Q: What does PBEsol give for Al7Ga2P3As6 (Cm, no. 8)?
A: The density is 3.650 g/cm³, the mean distance to the nearest neighbour is 2.408 Å, the lattice constant a is 6.864 Å, the lattice constant b is 11.89 Å, the lattice constant c is 9.709 Å and the β of the conventional cell is 90.01 °.

Task: estimate the PBE result for HfZrGe2O8 (P422, no. 89).
Answer: density 7.159 g/cm³, mean distance to the nearest neighbour 1.876 Å, lattice constant a 5.156 Å, lattice constant c 4.738 Å and mean distance from Ge to its 4 nearest neighbours 1.808 Å

Q: What does r²SCAN give for Zn2Ge2AsP3 (C2, no. 5)?
A: The density is 4.493 g/cm³, the mean distance to the nearest neighbour is 2.352 Å, the lattice constant a is 12.14 Å, the lattice constant b is 5.492 Å, the lattice constant c is 5.510 Å and the β of the conventional cell is 116.8 °.

Q: What does PBEsol give for Cs4SnTe4 (P-43m)?
A: The density is 4.382 g/cm³, the mean distance to the nearest neighbour is 3.192 Å, the lattice constant a is 7.605 Å and the mean distance from Te to its nearest neighbour is 2.766 Å.

Task: estimate the PBE+D3(BJ) result for Al4B4N4AsP3 (P-6m2, no. 187).
Answer: density 2.723 g/cm³, mean distance to the nearest neighbour 1.830 Å, lattice constant a 6.363 Å, lattice constant c 6.523 Å, mean distance from As to its 3 nearest neighbours 1.896 Å and mean distance from P to its 3 nearest neighbours 1.818 Å

Task: estimate the PBE result for AgBiCrMoO8 (I-4).
Answer: density 6.074 g/cm³, mean distance to the nearest neighbour 1.856 Å, lattice constant a 5.232 Å, lattice constant c 11.84 Å, mean distance from Cr to its 4 nearest neighbours 1.670 Å and mean distance from Mo to its 4 nearest neighbours 1.788 Å

Q: What does PBEsol give for PbGeSi4N8 (Pm)?
A: The density is 5.035 g/cm³, the mean distance to the nearest neighbour is 1.781 Å, the lattice constant a is 7.878 Å, the lattice constant b is 3.029 Å, the lattice constant c is 7.977 Å and the β of the conventional cell is 119.1 °.

Q: What does PBEsol give for SnSiGe4N8 (Pm, no. 6)?
A: The density is 5.180 g/cm³, the mean distance to the nearest neighbour is 1.824 Å, the lattice constant a is 7.977 Å, the lattice constant b is 3.106 Å, the lattice constant c is 8.101 Å and the β of the conventional cell is 118.7 °.

Q: What does r²SCAN give for La2Zn6SnGe2 (Amm2, no. 38)?
A: The density is 7.021 g/cm³, the mean distance to the nearest neighbour is 2.672 Å, the lattice constant a is 4.205 Å, the lattice constant b is 13.47 Å, the lattice constant c is 7.802 Å and the mean distance from Ge to its 5 nearest neighbours is 2.587 Å.

Task: estimate the PBEsol result for HfSnO4 (C2/m).
Answer: density 7.227 g/cm³, mean distance to the nearest neighbour 2.045 Å, lattice constant a 11.28 Å, lattice constant b 3.951 Å, lattice constant c 7.951 Å and β of the conventional cell 110.5 °

Q: What does PBE give for In3Al3AsP2Bi3 (Cm, no. 8)?
A: The density is 5.452 g/cm³, the mean distance to the nearest neighbour is 2.549 Å, the lattice constant a is 7.639 Å, the lattice constant b is 13.23 Å, the lattice constant c is 7.604 Å and the β of the conventional cell is 109.5 °.

Task: estimate the PBEsol result for Zr4TaNbW2C8 (P-1, no. 2).
Answer: density 9.930 g/cm³, mean distance to the nearest neighbour 2.228 Å, lattice constant a 5.554 Å, lattice constant b 6.372 Å, lattice constant c 6.374 Å and mean distance from Nb to its 6 nearest neighbours 2.229 Å